Simulation summary

When Ti4C2SbTe (P-6m2, no. 187) (in the unit cell of Hf4C2SbTe) is calculated with r²SCAN (remark: doubtful: the average over energy may be far from the value at the Fermi level itself, and can even change the other way), the electronic DOS in a window of about ±0.2 eV centered on the Fermi energy is 0.610 states/eV per atom. We ran GGA-PBEsol on Ti7VC4 (R3m, no. 160) and found that its bulk modulus B0 is 147 GPa. When Cd2AgAu5 (I4/mmm, no. 139) is calculated with r2SCAN+rVV10 (remark: doubtful: it includes the strain energy of another functional's geometry), the heat of formation is -0.1 eV/atom. When Cd3Zn4Te7 (R3m, no. 160) is calculated with HSEsol+SOC, the theoretical electronic band gap is 1.4 eV. When Sr3Sc2Au2O5Se2 (I4/mmm, no. 139) is calculated with r2SCAN+D3(BJ), the heat of formation is -2.6 eV/atom. When Ti3SnC (Pm-3m, no. 221) is calculated with r²SCAN, the electronic DOS in a window of about ±0.2 eV centered on the Fermi energy is 1.116 states/eV per atom, the orientationally averaged unscreened plasma frequency is 2.019 eV and the direction-averaged ρλ is 20.22 10⁻¹⁶ Ω m². We ran BEEF-vdW on CoFI (P21/m) and found that its heat of formation is -1.0 eV/atom. When Ga5P2As2Sb (R3m) (at 3 GPa) is calculated with GGA-PBEsol (remark: without LO-TO splitting), the top zone-centre optical mode is 375 cm⁻¹. When KNa2BiBr6 (R3, no. 146) ((0001) plane strained biaxially by -0.8%) is calculated with r²SCAN (remark: without LO-TO splitting), the top zone-centre optical mode is 169 cm⁻¹. We ran HSE on Cd2Zn3S2Se3 (R3m, no. 160) (+2% (11-20) biaxial strain, out-of-plane dimension fixed) and found that its theoretical smallest direct gap is 1.573 eV, its strain energy is 8.175 meV atom⁻¹ and its mean in-plane stress (negative in compression) is 2.607 GPa. We ran HSE on InB4P4Sb (Imm2, no. 44) and found that its theoretical electronic band gap is 0.0 eV. When BaPt4Zn (F-43m, no. 216) is calculated with GGA-PBEsol (remark: without LO-TO splitting), the top zone-centre optical mode is 216 cm⁻¹.